TaRhCu2 (space group I-4m2) was studied in r²SCAN (remark: elastically unstable), where its C11 equals 228 GPa, its C12 equals 246 GPa, its C13 equals 178 GPa, its C33 equals 335 GPa, its C44 equals 86.3 GPa and its C66 equals 144 GPa. Ca2PbAlF9 (space group P-1) was studied in r²SCAN+rVV10, where its formation energy equals -3.8 eV per atom. Within r²SCAN, Ca2Rh4Ga3Sn (space group P-4m2) is found to have a hyperbolic spectral bandwidth Δ(ħω) of 0.00 eV and an average imaginary part of the interband relative permittivity (800–2500 nm) of 41. BaAg2SiSe3S (space group P1) was studied in r²SCAN+rVV10, where its Ag 4d electron count per atom (filled states) equals 9.8, its Ag 4d-band center vs. VBM (occupied states) equals -4.36 eV, its Ba 5p electron count per atom (filled states) equals 6.0, its Ba 5p-band center vs. VBM (occupied states) equals -13.71 eV, its Si 3p electron count per atom (filled states) equals 2.3 and its Se 4p electron count per atom (filled states) equals 4.8.